compound & space group & theory & B0 [GPa] & measured \\
\hline
Hf5MnRh4 & P4/mmm & DFT (r2SCAN) & 187 & - \\
Sr5Al & P4/mmm & DFT (r2SCAN) & 16 & - \\
Hf3Zr2P2 & C2/m & DFT (r2SCAN) & 125 & - \\
Ba8As5Se & I-4 & r2SCAN+rVV10 & 35 & - \\
Ta9O21(PO4) & I-4 & DFT (r2SCAN) & 198 & - \\
La6Co2Ni & P-31m & r2SCAN+rVV10 & 21 & - \\
La3PS6 & Cmc2_1 & r2SCAN+rVV10 & 48 & - \\
La2Ni3PdAs4 & P-4m2 & DFT (r2SCAN) & 122 & - \\
BaSr2Al9 & R-3m & DFT (r2SCAN) & 55 & - \\
CaSc2MgAu4 & R-3m & DFT (r2SCAN) & 73 & - \\
TlV5Se8 & Cm & DFT (r2SCAN) & 56 & - \\
C4H6N2O7SSr & P-1 & r2SCAN+rVV10 & 30 & - \\
copper indium ditelluride (CuInTe2) & Pmn2_1 & r2SCAN+rVV10 & 50 & CuInTe2 (chalcopyrite, I-42d): bulk modulus = 45.4 GPa \\
Y2MgAu4In & P4/mmm & DFT (r2SCAN) & 96 & - \\
Ru4CuAl5 & P4/mmm & DFT (r2SCAN) & 198 & - \\
Mn3InC & Pm-3m & DFT (r2SCAN) & 114 & - \\
Ba8AuN2 & C2/m & r2SCAN+rVV10 & 8 & - \\
C18H21O6P & P1 & r2SCAN+rVV10 & 12 & - \\
Sr4CrTaO8 & Cmmm & r2SCAN+U & 137 & - \\
V6RhGe & Pm-3 & DFT (r2SCAN) & 213 & - \\
CaMg8Al4 & I4/mmm & DFT (r2SCAN) & 48 & - \\
MgCdS2 & P3m1 & DFT (r2SCAN) & 60 & - \\
NaGaSiO4 & P63 & DFT (r2SCAN) & 54 & - \\
Cu2NiO4 & I4_1/a & r2SCAN+U & 148 & - \\
YMnSi2 & P21/m & DFT (r2SCAN) & 99 & - \\
barium aluminum tantalate (Ba2AlTaO6) & Fm-3m & DFT (r2SCAN) & 178 & - \\
SrPd2As2 & I4/mmm & DFT (r2SCAN) & 80 & - \\
CaCuAl & Pbcm & DFT (r2SCAN) & 61 & - \\
Y2AlCrO6 & P2_1/c & r2SCAN+U & 209 & - \\
K2CuVSe4 & Fddd & r2SCAN+rVV10 & 24 & - \\
ScGa & Cmmm & DFT (r2SCAN) & 85 & - \\
BaZrSi2O7 & C2 & DFT (r2SCAN) & 133 & - \\